DFT results

[r2SCAN meta-GGA] bulk InP (F-43m) in which S substitutes for 6.25% of the P (N_S = 1.2×10²¹ cm⁻³), periodically repeated neutral impurity, at the pure host's r2SCAN+rVV10 lattice constants, SOC not included (remark: the same calculation in HSE06 missed its lab check): optical band gap widening of the undoped host with the same number of electrons in the rigid-band model = 1.125 eV, optical mass m_opt of the unperturbed host bands filled to the same electron concentration = 0.301 m0, unscreened plasma energy of the undoped host in the rigid-band approximation at the same electron concentration = 2.37 eV
[HSE06 on r2SCAN geometries] crystalline germanium (Fd-3m) doped to 1.4×10²¹ cm⁻³ with substitutional gallium (3.12 atomic percent), periodic neutral impurities, r2SCAN lattice of the undoped host, spin-orbit coupling neglected, conduction band minimum taken at the L point (remark: this method missed its lab check): optical band gap widening = 0.824 eV, hole optical mass = 0.313 m0, bare plasma frequency ωp = 2.45 eV
[LAK on r2SCAN geometries] zinc-doped GaAs (F-43m) with a dopant concentration of 6.9×10²⁰ atoms/cm³ (3.12% of the gallium replaced), neutral dopants on a regular lattice, r2SCAN cell of the dopant-free crystal, SOC off (remark: the same calculation in HSE06 missed its lab check): Burstein–Moss shift of the undoped host at the same hole concentration in the rigid-band approximation = 0.415 eV, rigid-band m*_opt of the dopant-free host at matched hole concentration = 0.426 m0, unscreened plasma energy of the undoped host in the rigid-band approximation at the same hole concentration = 1.49 eV
[LAK on r2SCAN geometries] Ga-doped Ge (Fd-3m, 6.8×10²⁰ cm⁻³, 1.56 at.% substitutional Ga), periodic neutral impurities, r2SCAN lattice of the undoped host, spin-orbit coupling neglected, conduction band minimum taken at the L point (remark: the same calculation in HSE06 missed its lab check): optical band gap widening = 0.550 eV, hole optical mass = 0.296 m0, bare plasma frequency ωp = 1.78 eV
[TASK on r2SCAN geometries] monoclinic β-Ga2O3 (C2/m) with 4.17% of the Ga atoms replaced by Nb (1.6×10²¹ cm⁻³), r2SCAN cell dimensions of the dopant-free crystal, periodic neutral dopants on 6-coordinate sites with O ligands, local point group m, spin-orbit effects excluded (remark: the same calculation in HSE06 missed its lab check; dopant states pin the Fermi level, so the carrier count is an estimate): optical band gap widening of the undoped host with the same number of electrons in the rigid-band model = 0.359 eV, optical mass m_opt of the unperturbed host bands filled to the same electron concentration = 0.344 m0, unscreened plasma energy of the undoped host in the rigid-band approximation at the same electron concentration = 0.837 eV